Experimentally, GdAs (Fm-3m) has a = 5.862 Å (298 K). Calculations on rock-salt GdAs with r2SCAN+D4 yield a lattice parameter along the a axis of 5.868 angstrom.